Calculated properties

Pt2Ge (P31m, no. 157), W substitutional on Pt (W_Pt) (11-fold site), 1 in 18 by MACE-MPA-0 (machine-learned potential) -> substitution energy E_sub 1.61 eV